Simulation summary

[B3LYP-D4/C-PCM] first intermediate in the aqueous cleavage of the Si-N bond of Si(NH2)(OH)2-N(SiH3)2 (a cluster model of silicon nitride) by HF with H3O⁺, 3 further explicit waters, etchant at 1 mol/L, its parts already together, associative path; at this point: adduct: r(Si–N_leaving) = 1.737 angstrom, length of the new Si-F bond = 1.742 angstrom, angle of the new bond relative to the bond to the leaving group = 94 °
[harmonic transition-state theory on rev-vdW-DF2] dissociation of adsorbed SiH₄ into adsorbed SiH₃ and H on Cl-precovered Mo(110) (8.9 Cl atoms per nm²), 1.12 nm² cell (remark: this method missed its lab check on clean surfaces' barriers; the layer rearranges into a higher form than its reference, and a lower one may exist; the barrier may be far too high, as the top wasn't joined to the reactant; getting through the layer probably has a higher barrier; no saddle, as the path falls straight to the products): log10 of the reverse rate constant in s⁻¹ at 300 °C, per site at unit coverages = 11.2, log10 of the probability of reaction per impinging gas molecule at 300 °C, provided the layer does not block it = -5.0
[DFT (LDA)] P42/nmc tetragonal Hf₀.₅Zr₀.₅O₂, Gd on 12.5% of cation sites, compensating O vacancies on 3.12% of O sites, clamped to the polar phase's (001) plane at -2% biaxial strain, in its own lowest orientation, one quasi-random Hf14Zr14Gd4O62 cell (remark: the same calculation in r2SCAN+rVV10 missed its lab check; the tetragonal cell is distorted, and is tetragonal only on average; nearer to cubic than to tetragonal): ε_r^S (static, mean) = 26.3, out-of-plane static dielectric constant at fixed strain, with the fourfold axis along the film normal = 24.7, lowest eigenvalue of the clamped static dielectric tensor = 24.4, intermediate principal static dielectric constant (strain-clamped) = 26.5, largest eigenvalue of the static dielectric tensor at fixed strain = 28.0
[DLPNO-CCSD(T)/CBS//B3LYP-D4 plus ωB97M-V/SMD solvation] aqueous oxidation of the Si-H bond of Si(SiH3)(CH3)(OH)-H (a cluster model of silicon with carbon) by H2O2, 3 further explicit waters, etchant at 1 mol/L, multistep oxidation (remark: this method missed its lab check; the change with temperature is unreliable): base-10 logarithm of the per-bond Eyring rate in s⁻¹ at 80 °C and an etchant concentration of 1 mol L⁻¹ = -7.4
[DFT-PBEsol] rutile TiO₂ supercell (8 formula units) containing 1 interstitial Li plus 1 Al substituting for Ti, lowest arrangement found, stress-free, space group P1, the ideal rutile cell's axes a ≤ b (remark: not checked against measurements; undoped rutile TiO2 comes out much too soft; includes local shifts around the defects): average a-axis polar displacement of titanium atoms = 0.047 angstrom, b component of the average Ti polar displacement = 0.007 angstrom, mean polar off-centring of titanium along the c axis = 0.019 angstrom
[optB88-vdW//rev-vdW-DF2] reaction Ru(CH3C(O)CC(CH3)O)(acac)* → Ru(acac)* + CH3C(O)CC(CH3)O* on Ru/Si-terminated CsCl-type RuSi(110), acac: acetylacetonate (remark: this method puts whole depositions too far uphill): ΔE_rxn (species adsorbed separately) = -0.08 eV
[DD-PBE0 on r2SCAN geometries] Al atom inserted into amorphous ZrO₂, charge +3, Fermi level at mid-gap, mean over cells' lowest sites (remark: not checked against measurements; a learned potential made the glass): solution energy relative to a free Al atom = -8.21 eV
[rev-vdW-DF2] hexagonal Hf₄Al₃ in P6/mmm, hexagonal (remark: not checked against measurements): Gibbs formation energy at 200 °C, harmonic phonons = -0.370 eV/atom, Gibbs formation energy at 300 °C, harmonic phonons = -0.365 eV/atom, Gibbs formation energy at 400 °C, harmonic phonons = -0.361 eV/atom
[RPBE at r2SCAN's lattice] alpha-quartz SiO2 in P3221, C on Si's site next to F on O's site, charge 0, C1 symmetry, local vibrational mode: the 3rd highest of 4, in a phonon gap (remark: its lab check passed, but had no case like this; may lie within the host's longitudinal optical band): harmonic vibrational frequency = 880 cm⁻¹
[r2SCAN-D4//ωB97X-D3(BJ)] S⁻ formation from gaseous S₃ by electron-induced ion-pair dissociation, leaving S₂⁺, parent molecule: trisulfur (remark: not checked against measurements): thermochemical threshold E_th(0 K) = 10.12 eV
[RPBE on r2SCAN+rVV10 geometries] single Pd atom on freestanding pristine monolayer 1T-PtS₂ (remark: the same calculation in r2SCAN+rVV10 missed its lab check): E_sheet + E_free atom − E_sheet+atom at the most stable site = 1.70 eV, transition-state energy relative to the isolated atom, for passage through the sheet = 2.01 eV
[r2SCAN-D4/SMD//B3LYP-D4] Br₂ + GaCl₂(PH₂)(H₂O) reaction yielding PH₂Br + GaBrCl₂(H₂O) in water, undissociated molecules at 1 mol/L in pure water, no explicit solvent (remark: checked against only a few measurements): Δ_rG(25 °C) = -188.1 kJ mol⁻¹
[r2SCAN + T-matrix and Boltzmann transport] bixbyite In2O3 in Ia-3, Al on In's site, S6-symmetric In site, neutral, 1e20 defects/cm³ (remark: this method missed its lab check): average phonon-defect scattering rate at 0.5 THz due to force-constant changes only = 0.0049 ns⁻¹, average phonon-defect scattering rate at 1 THz due to force-constant changes only = 0.071 ns⁻¹, average phonon-defect scattering rate at 1.5 THz due to force-constant changes only = 0.38 ns⁻¹, average phonon-defect scattering rate at 2 THz due to force-constant changes only = 1.4 ns⁻¹, average phonon-defect scattering rate at 3 THz due to force-constant changes only = 15 ns⁻¹, average phonon-defect scattering rate at 4 THz due to force-constant changes only = 15 ns⁻¹
[binary-encounter-Bethe (BEB) theory on Hartree-Fock orbitals with an ωB97M-V threshold] gaseous ZrCl4, name: zirconium tetrachloride (remark: not checked against measurements; Hartree-Fock's electronic state may differ from DFT's): σ_ion (total, electron impact, 12 eV) = 0.00365 Å², σ_ion (total, electron impact, 15 eV) = 1.35 Å², σ_ion (total, electron impact, 20 eV) = 5.46 Å², σ_ion (total, electron impact, 30 eV) = 10.5 Å², σ_ion (total, electron impact, 50 eV) = 14.6 Å², σ_ion (total, electron impact, 70 eV) = 15.4 Å²
[DFT-PBEsol] 4H-silicon carbide, vacancy-mediated antimony diffusion on the silicon sublattice, path: the lowest for long-range travel, charge -2 (remark: a rival form or path lies close; the supercell may bias an open shell's anisotropy; not checked against measurements): lowest principal component of the activation elastic dipole tensor, transition state minus the orientation average of the ground state (positive if the crystal expands) = -15.9 eV, intermediate principal value of the saddle-point elastic dipole tensor relative to the orientation-averaged ground state (positive = expansive) = -4.5 eV, highest principal value of the activation elastic dipole tensor (saddle point minus orientation-averaged ground state, positive for expansion) = 10.7 eV
[DFT-r2SCAN] tetragonal copper dialuminide in I4/mcm, tetragonal, gold-on-copper substitution: QTAIM atomic charge q(Au) = -3.11 e, atomic magnetic moment of gold = 0.0 μ_B, relaxation volume = 9.1 Å³, minimum Au-Cu distance = 2.49 angstrom, minimum Au-Al distance = 2.64 angstrom
[transition-state theory on ωB97M(2)//PBE0-D3(BJ)] gas-phase reaction TaEt5 + HF → TaEt4F + C2H6 (remark: not checked against measurements; the reactants first form a complex; the barrier from the reactants' complex may be much higher): common logarithm of the pseudo-unimolecular rate constant in s⁻¹ at 200 °C with the co-reactant at 100 Pa = 2.7, common logarithm of the pseudo-unimolecular rate constant in s⁻¹ at 300 °C with the co-reactant at 100 Pa = 2.6, common logarithm of the pseudo-unimolecular rate constant in s⁻¹ at 400 °C with the co-reactant at 100 Pa = 2.5
[ωB97M-V//PBE0-D3(BJ)] gaseous Ni(iPr-fmd)2, iPr-fmd: N,N'-diisopropylformamidinato (remark: a ground state's spin is unsure): energy of the triplet relative to the singlet = 4.6 kJ mol⁻¹
[CCSD(T)//ωB97X-D3(BJ)] gas-phase DEA reaction MgH(NH₂) + e⁻ → Mg(NH₂) + H⁻ (remark: not checked against measurements): thermochemical threshold E_th(0 K) = 2.27 eV
[binary-encounter-Bethe (BEB) theory on Hartree-Fock orbitals with an ωB97M-V threshold] gaseous ZrCl(OMe), name: chloro(methoxo)zirconium (remark: not checked against measurements; its ionization threshold is unsure; Hartree-Fock's electronic state may differ from DFT's; a ground state's spin is unsure): ionization rate constant K_iz for Maxwellian electrons at T_e = 2 eV = 1.1e-15 m³/s, ionization rate constant K_iz for Maxwellian electrons at T_e = 3 eV = 5.2e-15 m³/s, ionization rate constant K_iz for Maxwellian electrons at T_e = 5 eV = 2.4e-14 m³/s, ionization rate constant K_iz for Maxwellian electrons at T_e = 10 eV = 1e-13 m³/s
[DD-RSH-CAM] h-boron nitride, lead-on-boron substitution (remark: spin-orbit coupling matters here, and is left out; this method missed its lab check): (1+/0) CTL above the VBM = 2.09 eV, (1+/0) CTL below the CBM = 4.64 eV, (0/1−) CTL above the VBM = 3.01 eV, (0/1−) CTL below the CBM = 3.72 eV
[DFT-r2SCAN] V_N in the a-SiO₂/TiN(001) stack (two TiN(001) electrodes, O excess of 1.7 nm⁻²), in the electrode's outer plane at interface 1, at a site bonded to 5 Ti, 8.6×10¹³ per cm² (remark: one site in one model; not checked against measurements): defect formation energy, E_F set by the metal electrode, μ from the total energy of the N₂ molecule = 3.03 eV
[r2SCAN on PBEsol geometries] orthorhombic Cu₃Al in Pmmn, orthorhombic, anti-site disordering, long-range order parameter 0.75, where 1 is ordered and 0 random: estimated relative weight of Al states in the Fermi-level PDOS = 10 %, estimated relative weight of Cu states in the Fermi-level PDOS = 90 %
[RPBE//rev-vdW-DF2] bond scission of adsorbed PFO that gives PO* and F* on rhodium (211) (remark: not checked against measurements): ΔE_rxn (species adsorbed separately) = -0.39 eV